Simulation summary

formula; symmetry; case; method; result
ordered PbS0.5Se0.5; C2/m, No. 12; -; MACE-MPA-0 (machine-learned potential); lowest zone-centre optic mode frequency (negative when imaginary) 16.58 cm-1
AlBN2; P3m1, No. 156; (0001) plane strained biaxially by -1.5%; HSE06@PBE; calculated lowest direct band-gap energy E_dir 6.156 eV
ordered Ge1.5Si1.5N4; Pm, No. 6; uniaxial [001] strain of +1%, laterally clamped; DFT (PBEsol); "directional harmonic mean hole mass ⟨1/mh*⟩⁻¹ 1.226 m_e; strain energy 0.953 meV/atom; uniaxial normal stress (compression negative) 3.347 GPa"
SnSi2; I4/mmm, No. 139; (110) plane strained biaxially by -2.25%; r2SCAN meta-GGA; "mean density of states in a window of roughly ±0.2 eV centred on EF 0.437 states/eV per atom; average electron speed at the Fermi level 13.18 10⁵ m/s; mean biaxial stress (tension positive) -3.716 GPa"
HfTiO4; P4/mmm; -; SevenNet-l3i5 (machine-learned potential); atomic volume 10.2 A^3/atom
GeSi2; Cm, No. 8; -1% uniaxial deformation along [010]; PET-OMAD-S (machine-learned potential); atomic volume 20.7 A^3/atom
Y4InN5; R-3m, No. 166; -; PET-OMat-S (machine-learned potential); "c44 86.13 GPa; ν (Hill average) 0.241; polycrystalline longitudinal elastic wave velocity vl 6.732 km s⁻¹; polycrystalline transverse sound velocity 3.934 km s⁻¹; Debye temperature from elastic constants 534.3 K"
Pb2SiN2Cl2; C2/m, No. 12; -; rVV10; atomic volume 22.3 A^3/atom
IrCu2; I4/mmm, No. 139; -; DFT (PBE); ΔHf 0.14 eV atom⁻¹
In3Al2GaP3As3; Cm; -2% uniaxial strain along [001]; GLLB-SC; CBM effective mass 0.11 m_e
Sr2SnTiO6; I4/m; -; DFT (PBEsol); "D_calc 5.806 g/cm^3; average nearest-neighbor distance ⟨dNN⟩ 2.092 Å; cell length a 5.585 Å; cell length c 8.030 Å; mean bond length between the Sn site and its 6 nearest neighbours 2.054 Å"
ordered HgSe0.2Te0.8; I4/mmm, No. 139; at the lattice parameters of Pb5SeTe4; rev-vdW-DF2; mean density of states in a window of roughly ±0.2 eV centred on EF 0.841 states/eV per atom